Simulation summary

With DFT-r2SCAN, we obtain for orthorhombic Al4EuS7 [Pmn2_1] a μ_0M_s of 0.29 T.

Calculations on trigonal K2Li12Te7 [P-3] with DFT-r2SCAN yield a calculated SOC-corrected minimum direct gap of 2.89 eV.

With DFT-r2SCAN, we obtain for Rb4IrO4 [I4/m] a distance between the nearest iridium and oxygen atoms of 1.92 angstrom and a distance between the nearest rubidium and oxygen atoms of 2.72 angstrom.

With DFT-r2SCAN, we obtain for orthorhombic MgRh2Sc2 [Immm] a ⟨V_Bader⟩(Sc) of 11.7 Å3, a ⟨V_Bader⟩(Mg) of 6.5 Å3 and a ⟨V_Bader⟩(Rh) of 30.3 Å3.